DFT results

C₁₉H₁₅NO₂ (No. 2)
functional: HSE06 hybrid DFT
calculated Eg^dir: 2.78 eV
calculated SOC-corrected band gap: 2.70 eV

Ni2In-type strontium fluoride (No. 194)
functional: r2SCAN meta-GGA
calculated Eg^dir: 7.03 eV

Ba₂SrZr₂O₇ (No. 139)
functional: HSE06 hybrid DFT
calculated Eg^dir: 4.98 eV
calculated SOC-corrected band gap: 4.77 eV

CsPbYBr₆ (No. 149)
functional: r2SCAN+rVV10
calculated Eg^dir: 4.31 eV
calculated SOC-corrected band gap: 3.41 eV

AlTi₂Te₄ (No. 12)
functional: HSE06 hybrid DFT
calculated Eg^dir: 0.81 eV

RbCaIrH₆ (No. 216)
functional: HSE06 hybrid DFT
calculated Eg^dir: 4.46 eV
calculated SOC-corrected band gap: 4.11 eV
calculated lowest direct energy gap with spin–orbit effects: 4.19 eV

Sr5Mn2N6 (C2/c)
functional: HSE06 hybrid DFT
calculated Eg^dir: 1.59 eV

GaI₃ (gallium triiodide) (No. 14)
functional: HSE06 hybrid DFT
calculated Eg^dir: 3.10 eV
calculated SOC-corrected band gap: 2.80 eV
calculated lowest direct energy gap with spin–orbit effects: 2.80 eV

CaGd₂S₂F₄ (No. 139)
functional: HSE06 hybrid DFT
calculated Eg^dir: 2.63 eV

Cs₂RbAs₂Cl₉ (No. 164)
functional: HSE06 hybrid DFT
calculated Eg^dir: 3.16 eV
calculated SOC-corrected band gap: 3.14 eV

Fe₂PoCl₈ (No. 12)
functional: HSE06 hybrid DFT
calculated Eg^dir: 2.47 eV
calculated SOC-corrected band gap: 1.50 eV

Ba₂H₂BrCl (No. 99)
functional: HSE06 hybrid DFT
calculated Eg^dir: 4.36 eV
calculated SOC-corrected band gap: 4.35 eV

RbCmO2 (R-3m)
functional: HSE06 hybrid DFT
calculated Eg^dir: 3.79 eV
calculated SOC-corrected band gap: 3.32 eV

NaTbS₂ (No. 166)
functional: r2SCAN meta-GGA
remark: 4f levels left out
calculated Eg^dir: 3.41 eV

Sc₄V₂O₉ (No. 165)
functional: HSE06 hybrid DFT
calculated Eg^dir: 2.98 eV

TlSnBrF₂ (No. 11)
functional: r2SCAN+rVV10
calculated Eg^dir: 3.09 eV
calculated SOC-corrected band gap: 2.80 eV